With G0W0@ωB97X-D3(BJ)//ωB97X-D3(BJ), we obtain for gaseous InO2 (name: indium dioxide) (remark: not checked against measurements) a vertical ionization energy from occupied level 1 (counted from the HOMO, degenerate levels as one) of 10.0 eV, a vertical ionization energy from occupied level 2 (counted from the HOMO, degenerate levels as one) of 11.6 eV, a vertical ionization energy from occupied level 3 (counted from the HOMO, degenerate levels as one) of 12.5 eV, a vertical ionization energy from occupied level 4 (counted from the HOMO, degenerate levels as one) of 13.4 eV, a vertical ionization energy from occupied level 5 (counted from the HOMO, degenerate levels as one) of 14.1 eV and a vertical ionization energy from occupied level 6 (counted from the HOMO, degenerate levels as one) of 14.7 eV. With G0W0@ωB97X-D3(BJ)//ωB97X-D3(BJ), we obtain for gaseous TePh2 (name: diphenyltellurium) a vertical ionization energy from occupied level 1 (counted from the HOMO, degenerate levels as one) of 7.4 eV. Calculations on gaseous Al(OH)3 (name: trihydroxoaluminium) with G0W0@ωB97X-D3(BJ)//ωB97X-D3(BJ) yield a vertical ionization energy from occupied level 1 (counted from the HOMO, degenerate levels as one) of 12.2 eV. With G0W0@ωB97X-D3(BJ)//ωB97X-D3(BJ), we obtain for gaseous Sn(OMe)3 (name: trimethoxotin) (remark: not checked against measurements) a vertical ionization energy from occupied level 1 (counted from the HOMO, degenerate levels as one) of 8.8 eV, a vertical ionization energy from occupied level 2 (counted from the HOMO, degenerate levels as one) of 10.2 eV, a vertical ionization energy from occupied level 3 (counted from the HOMO, degenerate levels as one) of 10.5 eV, a vertical ionization energy from occupied level 4 (counted from the HOMO, degenerate levels as one) of 10.8 eV, a vertical ionization energy from occupied level 5 (counted from the HOMO, degenerate levels as one) of 11.1 eV and a vertical ionization energy from occupied level 6 (counted from the HOMO, degenerate levels as one) of 11.2 eV. With G0W0@ωB97X-D3(BJ)//ωB97X-D3(BJ), we obtain for gaseous MoCl3(NH2) (name: amidotrichloromolybdenum) (remark: not checked against measurements) a vertical ionization energy from occupied level 1 (counted from the HOMO, degenerate levels as one) of 8.5 eV, a vertical ionization energy from occupied level 2 (counted from the HOMO, degenerate levels as one) of 9.1 eV, a vertical ionization energy from occupied level 3 (counted from the HOMO, degenerate levels as one) of 11.1 eV, a vertical ionization energy from occupied level 4 (counted from the HOMO, degenerate levels as one) of 11.3 eV, a vertical ionization energy from occupied level 5 (counted from the HOMO, degenerate levels as one) of 11.6 eV and a vertical ionization energy from occupied level 6 (counted from the HOMO, degenerate levels as one) of 12.1 eV. With G0W0@ωB97X-D3(BJ)//ωB97X-D3(BJ), we obtain for gaseous WCp(NO) (name: (cyclopentadienyl)(nitrosyl)tungsten) (remark: not checked against measurements; a ground state's spin is unsure; spin-contaminated) a vertical ionization energy from occupied level 1 (counted from the HOMO, degenerate levels as one) of 6.6 eV, a vertical ionization energy from occupied level 2 (counted from the HOMO, degenerate levels as one) of 7.2 eV, a vertical ionization energy from occupied level 3 (counted from the HOMO, degenerate levels as one) of 7.5 eV, a vertical ionization energy from occupied level 4 (counted from the HOMO, degenerate levels as one) of 7.7 eV, a vertical ionization energy from occupied level 5 (counted from the HOMO, degenerate levels as one) of 7.8 eV and a vertical ionization energy from occupied level 6 (counted from the HOMO, degenerate levels as one) of 7.8 eV. With G0W0@ωB97X-D3(BJ)//ωB97X-D3(BJ), we obtain for gaseous SiH3(CH2Ph) (name: (benzyl)silane) a vertical ionization energy from occupied level 1 (counted from the HOMO, degenerate levels as one) of 8.8 eV, a vertical ionization energy from occupied level 2 (counted from the HOMO, degenerate levels as one) of 9.2 eV, a vertical ionization energy from occupied level 3 (counted from the HOMO, degenerate levels as one) of 11.6 eV, a vertical ionization energy from occupied level 4 (counted from the HOMO, degenerate levels as one) of 12.1 eV, a vertical ionization energy from occupied level 5 (counted from the HOMO, degenerate levels as one) of 12.1 eV and a vertical ionization energy from occupied level 6 (counted from the HOMO, degenerate levels as one) of 12.4 eV. With G0W0@ωB97X-D3(BJ)//ωB97X-D3(BJ), we obtain for gaseous BMe2 (name: dimethylboron) (remark: not checked against measurements) a vertical ionization energy from occupied level 1 (counted from the HOMO, degenerate levels as one) of 7.5 eV, a vertical ionization energy from occupied level 2 (counted from the HOMO, degenerate levels as one) of 12.0 eV, a vertical ionization energy from occupied level 3 (counted from the HOMO, degenerate levels as one) of 12.2 eV, a vertical ionization energy from occupied level 4 (counted from the HOMO, degenerate levels as one) of 14.0 eV, a vertical ionization energy from occupied level 5 (counted from the HOMO, degenerate levels as one) of 14.3 eV and a vertical ionization energy from occupied level 6 (counted from the HOMO, degenerate levels as one) of 14.8 eV. Calculations on gaseous YEt2(NH2) (name: amidodiethylyttrium) with G0W0@ωB97X-D3(BJ)//ωB97X-D3(BJ) (remark: not checked against measurements) yield a vertical ionization energy from occupied level 1 (counted from the HOMO, degenerate levels as one) of 7.9 eV, a vertical ionization energy from occupied level 2 (counted from the HOMO, degenerate levels as one) of 8.2 eV, a vertical ionization energy from occupied level 3 (counted from the HOMO, degenerate levels as one) of 8.9 eV, a vertical ionization energy from occupied level 4 (counted from the HOMO, degenerate levels as one) of 11.7 eV, a vertical ionization energy from occupied level 5 (counted from the HOMO, degenerate levels as one) of 12.2 eV and a vertical ionization energy from occupied level 6 (counted from the HOMO, degenerate levels as one) of 12.8 eV. Calculations on gaseous GaH2Ph (name: dihydrido(phenyl)gallium) with G0W0@ωB97X-D3(BJ)//ωB97X-D3(BJ) yield a vertical ionization energy from occupied level 1 (counted from the HOMO, degenerate levels as one) of 9.3 eV. With G0W0@ωB97X-D3(BJ)//ωB97X-D3(BJ), we obtain for gaseous Ru(dmbd) (name: (2,3-dimethylbutadiene)ruthenium) (remark: not checked against measurements) a vertical ionization energy from occupied level 1 (counted from the HOMO, degenerate levels as one) of 6.2 eV, a vertical ionization energy from occupied level 2 (counted from the HOMO, degenerate levels as one) of 7.0 eV, a vertical ionization energy from occupied level 3 (counted from the HOMO, degenerate levels as one) of 8.3 eV, a vertical ionization energy from occupied level 4 (counted from the HOMO, degenerate levels as one) of 9.1 eV, a vertical ionization energy from occupied level 5 (counted from the HOMO, degenerate levels as one) of 10.1 eV and a vertical ionization energy from occupied level 6 (counted from the HOMO, degenerate levels as one) of 12.0 eV. With G0W0@ωB97X-D3(BJ)//ωB97X-D3(BJ), we obtain for gaseous Si(SiH3)F2 (name: difluoro(silyl)silicon) (remark: not checked against measurements) a vertical ionization energy from occupied level 1 (counted from the HOMO, degenerate levels as one) of 8.8 eV, a vertical ionization energy from occupied level 2 (counted from the HOMO, degenerate levels as one) of 12.0 eV, a vertical ionization energy from occupied level 3 (counted from the HOMO, degenerate levels as one) of 12.7 eV, a vertical ionization energy from occupied level 4 (counted from the HOMO, degenerate levels as one) of 13.2 eV, a vertical ionization energy from occupied level 5 (counted from the HOMO, degenerate levels as one) of 13.4 eV and a vertical ionization energy from occupied level 6 (counted from the HOMO, degenerate levels as one) of 15.5 eV. Calculations on gaseous SiF(SH) (name: fluoro(sulfanyl)silicon) with G0W0@ωB97X-D3(BJ)//ωB97X-D3(BJ) yield a vertical ionization energy from occupied level 1 (counted from the HOMO, degenerate levels as one) of 9.8 eV, a vertical ionization energy from occupied level 2 (counted from the HOMO, degenerate levels as one) of 10.7 eV, a vertical ionization energy from occupied level 3 (counted from the HOMO, degenerate levels as one) of 13.7 eV, a vertical ionization energy from occupied level 4 (counted from the HOMO, degenerate levels as one) of 14.5 eV, a vertical ionization energy from occupied level 5 (counted from the HOMO, degenerate levels as one) of 15.9 eV and a vertical ionization energy from occupied level 6 (counted from the HOMO, degenerate levels as one) of 16.2 eV. Calculations on gaseous OF2 (name: oxygen difluoride) with G0W0@ωB97X-D3(BJ)//ωB97X-D3(BJ) yield a vertical ionization energy from occupied level 1 (counted from the HOMO, degenerate levels as one) of 13.4 eV, a vertical ionization energy from occupied level 2 (counted from the HOMO, degenerate levels as one) of 16.4 eV, a vertical ionization energy from occupied level 3 (counted from the HOMO, degenerate levels as one) of 17.1 eV, a vertical ionization energy from occupied level 4 (counted from the HOMO, degenerate levels as one) of 19.5 eV and a vertical ionization energy from occupied level 5 (counted from the HOMO, degenerate levels as one) of 20.0 eV. With G0W0@ωB97X-D3(BJ)//ωB97X-D3(BJ), we obtain for gaseous CrCl3 (name: chromium trichloride) (remark: not checked against measurements) a vertical ionization energy from occupied level 1 (counted from the HOMO, degenerate levels as one) of 10.9 eV, a vertical ionization energy from occupied level 2 (counted from the HOMO, degenerate levels as one) of 11.4 eV, a vertical ionization energy from occupied level 3 (counted from the HOMO, degenerate levels as one) of 11.8 eV, a vertical ionization energy from occupied level 4 (counted from the HOMO, degenerate levels as one) of 12.5 eV, a vertical ionization energy from occupied level 5 (counted from the HOMO, degenerate levels as one) of 12.7 eV and a vertical ionization energy from occupied level 6 (counted from the HOMO, degenerate levels as one) of 12.8 eV. With G0W0@ωB97X-D3(BJ)//ωB97X-D3(BJ), we obtain for gaseous NbCl5(C2H4) (name: pentachloro(ethylene)niobium) (remark: not checked against measurements) a vertical ionization energy from occupied level 1 (counted from the HOMO, degenerate levels as one) of 10.8 eV, a vertical ionization energy from occupied level 2 (counted from the HOMO, degenerate levels as one) of 10.8 eV, a vertical ionization energy from occupied level 3 (counted from the HOMO, degenerate levels as one) of 11.5 eV, a vertical ionization energy from occupied level 4 (counted from the HOMO, degenerate levels as one) of 11.7 eV, a vertical ionization energy from occupied level 5 (counted from the HOMO, degenerate levels as one) of 12.8 eV and a vertical ionization energy from occupied level 6 (counted from the HOMO, degenerate levels as one) of 13.5 eV. With G0W0@ωB97X-D3(BJ)//ωB97X-D3(BJ), we obtain for gaseous ZrF4(NMe3) (name: tetrafluoro(trimethylamine)zirconium) (remark: not checked against measurements) a vertical ionization energy from occupied level 1 (counted from the HOMO, degenerate levels as one) of 11.1 eV, a vertical ionization energy from occupied level 2 (counted from the HOMO, degenerate levels as one) of 13.8 eV, a vertical ionization energy from occupied level 3 (counted from the HOMO, degenerate levels as one) of 14.0 eV, a vertical ionization energy from occupied level 4 (counted from the HOMO, degenerate levels as one) of 14.1 eV, a vertical ionization energy from occupied level 5 (counted from the HOMO, degenerate levels as one) of 14.3 eV and a vertical ionization energy from occupied level 6 (counted from the HOMO, degenerate levels as one) of 14.6 eV. Calculations on gaseous Y(MeCp) (name: (methylcyclopentadienyl)yttrium) with G0W0@ωB97X-D3(BJ)//ωB97X-D3(BJ) (remark: not checked against measurements; a ground state's spin is unsure) yield a vertical ionization energy from occupied level 1 (counted from the HOMO, degenerate levels as one) of 5.4 eV, a vertical ionization energy from occupied level 2 (counted from the HOMO, degenerate levels as one) of 8.9 eV, a vertical ionization energy from occupied level 3 (counted from the HOMO, degenerate levels as one) of 9.1 eV, a vertical ionization energy from occupied level 4 (counted from the HOMO, degenerate levels as one) of 12.7 eV, a vertical ionization energy from occupied level 5 (counted from the HOMO, degenerate levels as one) of 13.0 eV and a vertical ionization energy from occupied level 6 (counted from the HOMO, degenerate levels as one) of 13.1 eV. With G0W0@ωB97X-D3(BJ)//ωB97X-D3(BJ), we obtain for gaseous TaCl4(NEtMe) (name: tetrachloro(ethylmethylamido)tantalum) (remark: not checked against measurements) a vertical ionization energy from occupied level 1 (counted from the HOMO, degenerate levels as one) of 10.0 eV, a vertical ionization energy from occupied level 2 (counted from the HOMO, degenerate levels as one) of 10.6 eV, a vertical ionization energy from occupied level 3 (counted from the HOMO, degenerate levels as one) of 11.2 eV, a vertical ionization energy from occupied level 4 (counted from the HOMO, degenerate levels as one) of 11.9 eV, a vertical ionization energy from occupied level 5 (counted from the HOMO, degenerate levels as one) of 12.1 eV and a vertical ionization energy from occupied level 6 (counted from the HOMO, degenerate levels as one) of 13.0 eV. Calculations on gaseous AsCl2Br (name: bromodichloroarsine) with G0W0@ωB97X-D3(BJ)//ωB97X-D3(BJ) yield a vertical ionization energy from occupied level 1 (counted from the HOMO, degenerate levels as one) of 10.6 eV, a vertical ionization energy from occupied level 2 (counted from the HOMO, degenerate levels as one) of 11.2 eV, a vertical ionization energy from occupied level 3 (counted from the HOMO, degenerate levels as one) of 11.9 eV, a vertical ionization energy from occupied level 4 (counted from the HOMO, degenerate levels as one) of 12.5 eV, a vertical ionization energy from occupied level 5 (counted from the HOMO, degenerate levels as one) of 13.7 eV and a vertical ionization energy from occupied level 6 (counted from the HOMO, degenerate levels as one) of 14.3 eV. Calculations on gaseous SiO(OH)2 (name: dihydroxooxosilicon) with G0W0@ωB97X-D3(BJ)//ωB97X-D3(BJ) yield a vertical ionization energy from occupied level 1 (counted from the HOMO, degenerate levels as one) of 11.2 eV, a vertical ionization energy from occupied level 2 (counted from the HOMO, degenerate levels as one) of 11.5 eV, a vertical ionization energy from occupied level 3 (counted from the HOMO, degenerate levels as one) of 12.8 eV, a vertical ionization energy from occupied level 4 (counted from the HOMO, degenerate levels as one) of 13.8 eV, a vertical ionization energy from occupied level 5 (counted from the HOMO, degenerate levels as one) of 15.0 eV and a vertical ionization energy from occupied level 6 (counted from the HOMO, degenerate levels as one) of 15.2 eV. Calculations on gaseous RhCp(PH3) (name: (cyclopentadienyl)(phosphine)rhodium) with G0W0@ωB97X-D3(BJ)//ωB97X-D3(BJ) (remark: not checked against measurements; a ground state's spin is unsure) yield a vertical ionization energy from occupied level 1 (counted from the HOMO, degenerate levels as one) of 6.5 eV, a vertical ionization energy from occupied level 2 (counted from the HOMO, degenerate levels as one) of 6.8 eV, a vertical ionization energy from occupied level 3 (counted from the HOMO, degenerate levels as one) of 7.5 eV, a vertical ionization energy from occupied level 4 (counted from the HOMO, degenerate levels as one) of 8.1 eV, a vertical ionization energy from occupied level 5 (counted from the HOMO, degenerate levels as one) of 8.4 eV and a vertical ionization energy from occupied level 6 (counted from the HOMO, degenerate levels as one) of 8.7 eV. Calculations on gaseous WOCl4(C2H4) (name: tetrachloro(ethylene)oxotungsten) with G0W0@ωB97X-D3(BJ)//ωB97X-D3(BJ) (remark: not checked against measurements) yield a vertical ionization energy from occupied level 1 (counted from the HOMO, degenerate levels as one) of 10.9 eV, a vertical ionization energy from occupied level 2 (counted from the HOMO, degenerate levels as one) of 11.0 eV, a vertical ionization energy from occupied level 3 (counted from the HOMO, degenerate levels as one) of 11.7 eV, a vertical ionization energy from occupied level 4 (counted from the HOMO, degenerate levels as one) of 11.9 eV, a vertical ionization energy from occupied level 5 (counted from the HOMO, degenerate levels as one) of 13.0 eV and a vertical ionization energy from occupied level 6 (counted from the HOMO, degenerate levels as one) of 13.3 eV. With G0W0@ωB97X-D3(BJ)//ωB97X-D3(BJ), we obtain for gaseous Ti(NHMe)(NMe2)3 (name: tris(dimethylamido)(methylamido)titanium) (remark: not checked against measurements) a vertical ionization energy from occupied level 1 (counted from the HOMO, degenerate levels as one) of 7.9 eV, a vertical ionization energy from occupied level 2 (counted from the HOMO, degenerate levels as one) of 8.2 eV, a vertical ionization energy from occupied level 3 (counted from the HOMO, degenerate levels as one) of 8.7 eV, a vertical ionization energy from occupied level 4 (counted from the HOMO, degenerate levels as one) of 10.8 eV, a vertical ionization energy from occupied level 5 (counted from the HOMO, degenerate levels as one) of 10.9 eV and a vertical ionization energy from occupied level 6 (counted from the HOMO, degenerate levels as one) of 11.2 eV. Calculations on gaseous ClO2F (name: fluorodioxochlorine) with G0W0@ωB97X-D3(BJ)//ωB97X-D3(BJ) yield a vertical ionization energy from occupied level 1 (counted from the HOMO, degenerate levels as one) of 12.9 eV, a vertical ionization energy from occupied level 2 (counted from the HOMO, degenerate levels as one) of 13.6 eV, a vertical ionization energy from occupied level 3 (counted from the HOMO, degenerate levels as one) of 14.1 eV, a vertical ionization energy from occupied level 4 (counted from the HOMO, degenerate levels as one) of 15.1 eV, a vertical ionization energy from occupied level 5 (counted from the HOMO, degenerate levels as one) of 16.0 eV and a vertical ionization energy from occupied level 6 (counted from the HOMO, degenerate levels as one) of 16.4 eV. Calculations on gaseous Ti(NCO)4 (name: tetrakis(isocyanato)titanium) with G0W0@ωB97X-D3(BJ)//ωB97X-D3(BJ) (remark: not checked against measurements) yield a vertical ionization energy from occupied level 1 (counted from the HOMO, degenerate levels as one) of 11.2 eV, a vertical ionization energy from occupied level 2 (counted from the HOMO, degenerate levels as one) of 12.0 eV, a vertical ionization energy from occupied level 3 (counted from the HOMO, degenerate levels as one) of 12.4 eV, a vertical ionization energy from occupied level 4 (counted from the HOMO, degenerate levels as one) of 16.3 eV, a vertical ionization energy from occupied level 5 (counted from the HOMO, degenerate levels as one) of 16.7 eV and a vertical ionization energy from occupied level 6 (counted from the HOMO, degenerate levels as one) of 17.2 eV. With G0W0@ωB97X-D3(BJ)//ωB97X-D3(BJ), we obtain for gaseous MoCpF2 (name: (cyclopentadienyl)difluoromolybdenum) (remark: not checked against measurements; a ground state's spin is unsure) a vertical ionization energy from occupied level 1 (counted from the HOMO, degenerate levels as one) of 7.8 eV, a vertical ionization energy from occupied level 2 (counted from the HOMO, degenerate levels as one) of 8.6 eV, a vertical ionization energy from occupied level 3 (counted from the HOMO, degenerate levels as one) of 9.1 eV, a vertical ionization energy from occupied level 4 (counted from the HOMO, degenerate levels as one) of 10.1 eV, a vertical ionization energy from occupied level 5 (counted from the HOMO, degenerate levels as one) of 10.4 eV and a vertical ionization energy from occupied level 6 (counted from the HOMO, degenerate levels as one) of 10.5 eV. With G0W0@ωB97X-D3(BJ)//ωB97X-D3(BJ), we obtain for gaseous LaBr (name: lanthanum monobromide) (remark: not checked against measurements; a ground state's spin is unsure; spin-contaminated) a vertical ionization energy from occupied level 1 (counted from the HOMO, degenerate levels as one) of 5.8 eV, a vertical ionization energy from occupied level 2 (counted from the HOMO, degenerate levels as one) of 10.4 eV, a vertical ionization energy from occupied level 3 (counted from the HOMO, degenerate levels as one) of 10.8 eV, a vertical ionization energy from occupied level 4 (counted from the HOMO, degenerate levels as one) of 22.5 eV, a vertical ionization energy from occupied level 5 (counted from the HOMO, degenerate levels as one) of 26.4 eV and a vertical ionization energy from occupied level 6 (counted from the HOMO, degenerate levels as one) of 26.8 eV. With G0W0@ωB97X-D3(BJ)//ωB97X-D3(BJ), we obtain for gaseous SiCl2Br2 (name: dibromodichlorosilane) a vertical ionization energy from occupied level 1 (counted from the HOMO, degenerate levels as one) of 11.2 eV, a vertical ionization energy from occupied level 2 (counted from the HOMO, degenerate levels as one) of 11.5 eV, a vertical ionization energy from occupied level 3 (counted from the HOMO, degenerate levels as one) of 12.0 eV, a vertical ionization energy from occupied level 4 (counted from the HOMO, degenerate levels as one) of 12.4 eV, a vertical ionization energy from occupied level 5 (counted from the HOMO, degenerate levels as one) of 13.0 eV and a vertical ionization energy from occupied level 6 (counted from the HOMO, degenerate levels as one) of 14.6 eV. Calculations on gaseous AsHBr2 (name: dibromoarsine) with G0W0@ωB97X-D3(BJ)//ωB97X-D3(BJ) yield a vertical ionization energy from occupied level 1 (counted from the HOMO, degenerate levels as one) of 10.0 eV, a vertical ionization energy from occupied level 2 (counted from the HOMO, degenerate levels as one) of 10.6 eV, a vertical ionization energy from occupied level 3 (counted from the HOMO, degenerate levels as one) of 11.1 eV, a vertical ionization energy from occupied level 4 (counted from the HOMO, degenerate levels as one) of 12.4 eV, a vertical ionization energy from occupied level 5 (counted from the HOMO, degenerate levels as one) of 13.3 eV and a vertical ionization energy from occupied level 6 (counted from the HOMO, degenerate levels as one) of 14.0 eV. With G0W0@ωB97X-D3(BJ)//ωB97X-D3(BJ), we obtain for gaseous AsS2 (name: arsenic disulfide) (remark: not checked against measurements) a vertical ionization energy from occupied level 1 (counted from the HOMO, degenerate levels as one) of 9.5 eV, a vertical ionization energy from occupied level 2 (counted from the HOMO, degenerate levels as one) of 10.0 eV, a vertical ionization energy from occupied level 3 (counted from the HOMO, degenerate levels as one) of 10.1 eV, a vertical ionization energy from occupied level 4 (counted from the HOMO, degenerate levels as one) of 11.8 eV, a vertical ionization energy from occupied level 5 (counted from the HOMO, degenerate levels as one) of 12.3 eV and a vertical ionization energy from occupied level 6 (counted from the HOMO, degenerate levels as one) of 12.8 eV. With G0W0@ωB97X-D3(BJ)//ωB97X-D3(BJ), we obtain for gaseous Co(SiCl3)(CO)3 (name: tricarbonyl(trichlorosilyl)cobalt) (remark: not checked against measurements) a vertical ionization energy from occupied level 1 (counted from the HOMO, degenerate levels as one) of 8.4 eV, a vertical ionization energy from occupied level 2 (counted from the HOMO, degenerate levels as one) of 9.3 eV, a vertical ionization energy from occupied level 3 (counted from the HOMO, degenerate levels as one) of 9.8 eV, a vertical ionization energy from occupied level 4 (counted from the HOMO, degenerate levels as one) of 10.1 eV, a vertical ionization energy from occupied level 5 (counted from the HOMO, degenerate levels as one) of 11.9 eV and a vertical ionization energy from occupied level 6 (counted from the HOMO, degenerate levels as one) of 12.1 eV.